When Mg4Ag3Ge [R-3m] is calculated with PBEsol, the calculated E_gap is 0.00 eV. We ran SG4 on neutral As on the Sb site (next to 4 Ga) in Ga₅In₂As₂Sb₅ [Imm2] (28-atom cell, from the pure elements) (remark: doubtful: it includes the strain energy of another functional's geometry) and found that its formation energy is -0.14 eV. We ran AM05 on CaKSbI₆ [P312] and found that its CBM effective mass is 1.35 m_e. We ran HSE06 on the (110) surface of LiTlSe2 [I-42d] (10.5 Å film) and found that its surface energy per unit area is 0.32 J/m2. We ran PET-OMat-S (machine-learned potential) on InCoTi₂ [C2/m] and found that its E_form is -0.29 eV atom⁻¹. When the (101) face of Ir₅Sc₄Y [P4/mmm] (9.5 Å film) is calculated with LDA (remark: doubtful), the workfunction is 3.12 eV. We ran PET-OMat-S (machine-learned potential) on Al₂Ga₂PSbAs₂ [Pm] and found that its bulk modulus is 61 GPa. We ran r2SCAN on a neutral Cd vacancy (site 2 of 3) in Cd₅Se₃Te₂ [I4̄m2] (30-atom cell, from the pure elements) (remark: doubtful: it includes the strain energy of another functional's geometry) and found that its formation energy is 3.55 eV.